| Crystal | Space group | Functional | Remark | Relative energy E_rel (reference: I-42d structure) [meV/atom] |
|---|---|---|---|---|
| SiSe2 | Pa-3 | PET-OMat-S (machine-learned potential) | doubtful: it includes the strain energy of another functional's geometry | 445.0 |
| InAgTe₂ | R3m, No. 160 | PBEsol+SOC | doubtful: it includes the strain energy of another functional's geometry | 48.91 |
| CuAu-ordered InCuTe₂ | P-4m2, No. 115 | LDA | doubtful: it includes the strain energy of another functional's geometry | 4.52 |
| AgInSe2 | R3m | PBEsol+D3 | doubtful: it includes the strain energy of another functional's geometry | 74.62 |
| SiS₂ | Pna2₁, No. 33 | CAM-B3LYP | doubtful: it includes the strain energy of another functional's geometry | 26.42 |
| SnZnAs₂ | P-4m2, No. 115 | PBEsol | - | 4.32 |
| GeS2 | P42/nmc | MACE-MPA-0 (machine-learned potential) | doubtful: it includes the strain energy of another functional's geometry | 71.30 |
| GaAgSe₂ | P-4m2, No. 115 | r2SCAN | - | 35.36 |
| AlAgS₂ | P3m1, No. 156 | WC | - | 28.33 |
| InCuSe₂ | P3m1, No. 156 | LDA | - | 63.26 |
| Hg2SSe | P-4m2 | vdW-DF2 | - | 1.79 |
| CuInS2 | P3m1 | r2SCAN | - | 83.84 |
| AgAlSe2 | P-4m2 | PBEsol | - | 33.29 |